First-principles data

At the the study of doping limits (r2SCAN+rVV10, against HSE06's band edges) level, Mg2ZnAs2 (P3m1) shows a n-type doping limit below the conduction-band bottom of 0.21 eV and a p-type doping limit above the valence-band top of -0.48 eV.
At the the study of doping limits (r2SCAN, against HSE06's band edges) level, CaIn2O4 (calcium indate) (Pnma) shows a n-type doping limit below the conduction-band bottom of -0.18 eV and a p-type doping limit above the valence-band top of 0.95 eV.
According to the study of doping limits (r2SCAN+rVV10, against HSE06's band edges), KNa3Al4Se6 (C2/m) has a n-type doping limit below the conduction-band bottom of 0.81 eV and a p-type doping limit above the valence-band top of -0.23 eV.
At the the study of doping limits (r2SCAN, against HSE06's band edges) level, Ba3(BO3)As (P63/mmc) shows a n-type doping limit below the conduction-band bottom of -0.16 eV and a p-type doping limit above the valence-band top of -0.34 eV.
According to the study of doping limits (r2SCAN, against HSE06's band edges), chalcopyrite copper aluminum diselenide has a n-type doping limit below the conduction-band bottom of 1.14 eV and a p-type doping limit above the valence-band top of -0.29 eV.
At the the study of doping limits (r2SCAN, against HSE06's band edges) level, ordered Sr0.2Ca0.8O (C2/m) shows a n-type doping limit below the conduction-band bottom of 0.02 eV and a p-type doping limit above the valence-band top of 0.07 eV.
At the the study of doping limits (r2SCAN+rVV10, against HSE06's band edges) level, BeTe (beryllium telluride) (F-43m) shows a n-type doping limit below the conduction-band bottom of 0.62 eV and a p-type doping limit above the valence-band top of -1.00 eV.
At the the study of doping limits (r2SCAN+rVV10, against HSE06's band edges) level, CuPt-ordered Ga0.5Al0.5As shows a n-type doping limit below the conduction-band bottom of -0.258 eV and a p-type doping limit above the valence-band top of -0.53 eV.
At the the study of doping limits (r2SCAN+rVV10, against HSE06's band edges) level, AgAlTe2 (silver aluminum telluride) (I-42d) shows a n-type doping limit below the conduction-band bottom of 1.09 eV and a p-type doping limit above the valence-band top of -0.20 eV.
According to the study of doping limits (r2SCAN, against HSE06's band edges), Ga4GeSb2Te (I-42m) has a n-type doping limit below the conduction-band bottom of 0.455 eV and a p-type doping limit above the valence-band top of -0.05 eV.
According to the study of doping limits (r2SCAN+rVV10, against HSE06's band edges), Bi6WO12 (R-3) has a n-type doping limit below the conduction-band bottom of 1.10 eV and a p-type doping limit above the valence-band top of 0.90 eV.
According to the study of doping limits (r2SCAN+rVV10, against HSE06's band edges), Cd2P2Se6 (R-3) has a n-type doping limit below the conduction-band bottom of 0.56 eV and a p-type doping limit above the valence-band top of -0.03 eV.
According to the study of doping limits (r2SCAN+rVV10, against HSE06's band edges), wurtzite indium antimonide has a n-type doping limit below the conduction-band bottom of -0.71 eV, a p-type doping limit above the valence-band top of -0.77 eV and a lower doping limit of -0.77 eV.
According to the study of doping limits (r2SCAN+rVV10, against HSE06's band edges), In2SnSe4 (C2/m) has a n-type doping limit below the conduction-band bottom of 0.10 eV, a p-type doping limit above the valence-band top of -0.17 eV and a lower doping limit of -0.17 eV.
At the the study of doping limits (r2SCAN, against HSE06's band edges) level, NaBa4Sb3O12 (Im-3m) shows a n-type doping limit below the conduction-band bottom of -0.49 eV and a p-type doping limit above the valence-band top of 1.24 eV.
According to the study of doping limits (r2SCAN, against HSE06's band edges), Mg2ZnS3 (Cc) has a n-type doping limit below the conduction-band bottom of 0.11 eV and a p-type doping limit above the valence-band top of 0.29 eV.
According to the study of doping limits (r2SCAN+rVV10, against HSE06's band edges), BaCuScTe3 (Cmcm) has a n-type doping limit below the conduction-band bottom of 0.324 eV and a p-type doping limit above the valence-band top of -0.55 eV.
According to the study of doping limits (r2SCAN+rVV10, against HSE06's band edges), ordered Ga0.2Al0.8Sb (Imm2) has a n-type doping limit below the conduction-band bottom of 0.07 eV and a p-type doping limit above the valence-band top of -0.56 eV.
According to the study of doping limits (r2SCAN+rVV10, against HSE06's band edges), ZrSn2S4 (Pbam) has a n-type doping limit below the conduction-band bottom of 0.287 eV.
At the the study of doping limits (r2SCAN+rVV10, against HSE06's band edges) level, ordered In0.25Al0.75As (P-43m) shows a n-type doping limit below the conduction-band bottom of -0.07 eV, a p-type doping limit above the valence-band top of -0.27 eV and a lower doping limit of -0.27 eV.
At the the study of doping limits (r2SCAN+rVV10, against HSE06's band edges) level, Cd3In2Se6 (R3) shows a n-type doping limit below the conduction-band bottom of -0.07 eV and a p-type doping limit above the valence-band top of 0.87 eV.
At the the study of doping limits (r2SCAN, against HSE06's band edges) level, CdInSbTe (R3m) shows a n-type doping limit below the conduction-band bottom of -0.41 eV and a p-type doping limit above the valence-band top of 0.01 eV.
At the the study of doping limits (r2SCAN, against HSE06's band edges) level, BiInO4 (Cmmm) shows a n-type doping limit below the conduction-band bottom of -1.86 eV and a p-type doping limit above the valence-band top of 1.58 eV.
At the the study of doping limits (r2SCAN+rVV10, against HSE06's band edges) level, CdIn2Se4 (P-42m) shows a n-type doping limit below the conduction-band bottom of -0.35 eV, a p-type doping limit above the valence-band top of 0.95 eV and a lower doping limit of -0.35 eV.
At the the study of doping limits (r2SCAN+rVV10, against HSE06's band edges) level, CuGa2AsSe2 (I-4m2) shows a n-type doping limit below the conduction-band bottom of 0.13 eV and a p-type doping limit above the valence-band top of -0.15 eV.
At the the study of doping limits (r2SCAN+rVV10, against HSE06's band edges) level, ordered MgTe0.75Se0.25 (Pmm2) shows a n-type doping limit below the conduction-band bottom of -0.40 eV, a p-type doping limit above the valence-band top of 0.23 eV and a lower doping limit of -0.40 eV.
According to the study of doping limits (r2SCAN, against HSE06's band edges), SnV4O12 (C2) has a n-type doping limit below the conduction-band bottom of 0.071 eV.
According to the study of doping limits (r2SCAN, against HSE06's band edges), LaGeSbO6 (P312) has a n-type doping limit below the conduction-band bottom of 1.39 eV and a p-type doping limit above the valence-band top of 2.37 eV.
At the the study of doping limits (r2SCAN, against HSE06's band edges) level, Bi2ZrO5 (Pnma) shows a n-type doping limit below the conduction-band bottom of 0.91 eV and a p-type doping limit above the valence-band top of 0.48 eV.
According to the study of doping limits (r2SCAN, against HSE06's band edges), ordered Hg0.2Cd0.8Te (R3m) has a n-type doping limit below the conduction-band bottom of -0.30 eV, a p-type doping limit above the valence-band top of -0.19 eV and a higher doping limit of -0.19 eV.
According to the study of doping limits (r2SCAN+rVV10, against HSE06's band edges), C6O2N4F6 (P21/c) has a n-type doping limit below the conduction-band bottom of 1.85 eV and a p-type doping limit above the valence-band top of 1.19 eV.
At the the study of doping limits (r2SCAN, against HSE06's band edges) level, Ca2Mg2As2O (I4/mmm) shows a n-type doping limit below the conduction-band bottom of -0.35 eV and a p-type doping limit above the valence-band top of -0.05 eV.